Computed values

crystal & symmetry & functional & remark & result \\
\hline
InMn & P4/mmm & r²SCAN & - & lattice constant a 3.019 angstrom; cell parameter along the c axis 4.074 angstrom; mass per unit volume 7.592 g/cm3; mean NN distance 2.951 angstrom; average nearest-neighbor distance around In (CN = 12) 2.973 angstrom \\
AlZn & R$\bar{3}$m & GGA-PBEsol & - & theoretical electronic band gap 0.00 eV \\
Co2NiRu5 & I4/mmm & GGA-PBEsol & - & wavenumber of the lowest-lying optical phonon at the Brillouin zone centre (negative if imaginary) 130.1 cm-1 \\
LaCu2AsP & I4mm & SevenNet-0 (machine-learned potential) & doubtful: it relaxed to a cell whose proportions differ from the given one's by over 8% & arithmetic mean of the Voigt and Reuss shear moduli 19.53 GPa; VRH Young's modulus 54.58 GPa; second-order elastic constant C$_{11}$ 130.3 GPa; second-order elastic constant C$_{12}$ 63.90 GPa; second-order elastic constant C$_{13}$ 76.75 GPa; second-order elastic constant C$_{33}$ 104.6 GPa \\